Calculated properties

* Zr2InN (space group Cmcm): PET-OMAD-S (machine-learned potential) lowest optical phonon frequency at Γ (imaginary shown as negative) 59.32 cm^-1
* tetragonal YTaAl intermetallic (space group P4/nmm): PET-OMAD-S (machine-learned potential) lowest optical phonon frequency at Γ (imaginary shown as negative) 104.4 cm^-1
* Hf2ZrMo3N6 (space group P-62m): PET-OMat-S (machine-learned potential) lowest optical phonon frequency at Γ (imaginary shown as negative) 152.5 cm^-1
* tetragonal InSnBi intermetallic (space group I4mm): PET-OMat-S (machine-learned potential) lowest optical phonon frequency at Γ (imaginary shown as negative) 46.02 cm^-1
* Pd3Au8 (space group C2/m): GGA-PBEsol lowest optical phonon frequency at Γ (imaginary shown as negative) 47.45 cm^-1
* hexagonal Mo$_4$GaGeC$_2$ (space group P-6m2): GGA-PBEsol lowest optical phonon frequency at Γ (imaginary shown as negative) 78.79 cm^-1
* rhombohedral Co$_4$Cu$_3$ intermetallic (space group R-3m): GGA-PBEsol lowest optical phonon frequency at Γ (imaginary shown as negative) 56.75 cm^-1
* hexagonal LaFI$_2$ (space group P6$_3$/mmc): BLYP+D3(BJ) lowest optical phonon frequency at Γ (imaginary shown as negative) 29.51 cm^-1
* cubic YPdNiIn intermetallic (space group F-43m): GGA-PBEsol lowest optical phonon frequency at Γ (imaginary shown as negative) 86.05 cm^-1
* trigonal CoNi$_2$ intermetallic (space group P-3m1): EAM (force field) lowest optical phonon frequency at Γ (imaginary shown as negative) 118.8 cm^-1
* hexagonal CoCuSn$_2$ intermetallic (space group P-6m2): GGA-PBEsol lowest optical phonon frequency at Γ (imaginary shown as negative) 81.39 cm^-1
* Ir2CuZn (space group P4mm): GGA-PBEsol lowest optical phonon frequency at Γ (imaginary shown as negative) 111.1 cm^-1
* MnTa2S6 (space group C2/m): rVV10 lowest optical phonon frequency at Γ (imaginary shown as negative) 22.92 cm^-1
* tetragonal TaRhCoZn intermetallic (space group I-4m2): PET-OMat-S (machine-learned potential) lowest optical phonon frequency at Γ (imaginary shown as negative) 129.6 cm^-1
* tetragonal Nb$_4$VRu intermetallic (space group P4/mmm): GGA-PBEsol lowest optical phonon frequency at Γ (imaginary shown as negative) 82.68 cm^-1
* Mn2TiS4 (space group C2/m): SevenNet-l3i5 (machine-learned potential) lowest optical phonon frequency at Γ (imaginary shown as negative) 122.2 cm^-1
* triclinic molybdenum ruthenium telluride (Mo$_2$RuTe$_4$) (space group P-1): GGA-PBEsol lowest optical phonon frequency at Γ (imaginary shown as negative) 69.17 cm^-1
* tetragonal W$_2$RuPt intermetallic (space group I4/mmm): PET-OMat-S (machine-learned potential) lowest optical phonon frequency at Γ (imaginary shown as negative) 122.7 cm^-1
* ZnWN2 (space group P63/mmc): PET-OMat-S (machine-learned potential) lowest optical phonon frequency at Γ (imaginary shown as negative) 27.39 cm^-1
* tetragonal Ti$_4$CoZn$_3$ intermetallic (space group P4/mmm): PET-OMat-S (machine-learned potential) lowest optical phonon frequency at Γ (imaginary shown as negative) 70.69 cm^-1
* tetragonal Mo$_8$Cr intermetallic (space group I4/mmm): GGA-PBEsol lowest optical phonon frequency at Γ (imaginary shown as negative) 145.8 cm^-1
* Be2CdSe3 (space group Fdd2): PET-OMAD-S+D3(BJ) (machine-learned potential) lowest optical phonon frequency at Γ (imaginary shown as negative) 47.83 cm^-1
* hexagonal zirconium nickel silicide (Zr$_3$Ni$_4$Si$_2$) (space group P-62m): PET-OMat-S (machine-learned potential) lowest optical phonon frequency at Γ (imaginary shown as negative) 114.5 cm^-1
* monoclinic strontium silver germanide (Sr$_2$AgGe$_2$) (space group C2/m): MACE-MPA-0 (machine-learned potential) lowest optical phonon frequency at Γ (imaginary shown as negative) 34.57 cm^-1
* CaPt3Si (space group I4mm): SevenNet-l3i5 (machine-learned potential) lowest optical phonon frequency at Γ (imaginary shown as negative) 72.31 cm^-1
* Mg3Y3CuSi2 (space group P-62m): GGA-PBEsol lowest optical phonon frequency at Γ (imaginary shown as negative) 116.5 cm^-1
* tetragonal FePt$_5$Zn$_4$ intermetallic (space group P4/mmm): MACE-MPA-0 (machine-learned potential) lowest optical phonon frequency at Γ (imaginary shown as negative) 39.37 cm^-1
* monoclinic Fe$_2$Pd$_3$Ni intermetallic (space group C2/m): PET-OMat-S (machine-learned potential) lowest optical phonon frequency at Γ (imaginary shown as negative) 121.2 cm^-1
* tetragonal molybdenum cobalt nickel silicide (MoCoNi$_2$Si$_5$) (space group I-4m2): PET-OMat-S (machine-learned potential) lowest optical phonon frequency at Γ (imaginary shown as negative) 111.7 cm^-1
* Zn5SSe2Te2 (space group I-4m2): Stillinger-Weber (force field) lowest optical phonon frequency at Γ (imaginary shown as negative) 55.26 cm^-1
* Nb2FePd (space group P4/mmm): MACE-MPA-0 (machine-learned potential) lowest optical phonon frequency at Γ (imaginary shown as negative) 73.65 cm^-1
* ScRh2Si (space group I4/mmm): PET-OMAD-S (machine-learned potential) lowest optical phonon frequency at Γ (imaginary shown as negative) 134.5 cm^-1